Calculated properties

* Fe<sub>3</sub>Ni (space group #65): rMS-RPBEl theoretical band gap 0.00 eV
* CoBr<sub>3</sub> (space group #12): r2SCAN theoretical band gap 1.02 eV
* AgAlTiO4 (space group I-4): HSE06 theoretical band gap 2.67 eV
* CaCoSn<sub>2</sub> (space group #129), at 6 GPa: r2SCAN+rVV10 theoretical band gap 0.00 eV
* LaH2Br (space group R-3m), +2.25% shear strain between [11-20] and [0001]: revM06 theoretical band gap 4.98 eV
* Mg<sub>2</sub>HfO<sub>4</sub> (space group #12): HSE06 theoretical band gap 5.55 eV
* Ti<sub>2</sub>VPt (space group #40): HSE06 theoretical band gap 0.00 eV
* ordered PtGe<sub>0.5</sub>Si<sub>0.5</sub> (space group #51): PBEsol theoretical band gap 0.00 eV
* SrCF (space group #12): GW (G0W0 from HSE06) theoretical band gap 6.65 eV
* Mg5HgO6 (space group C2/m): r2SCAN theoretical band gap 2.10 eV
* Ni<sub>2</sub>CdZnSe<sub>4</sub> (space group #121): vdW-DF2 theoretical band gap 0.00 eV
* ZnBi2 (space group P-3m1), +1.8% shear strain between [1-100] and [0001]: HSE06 theoretical band gap 0.00 eV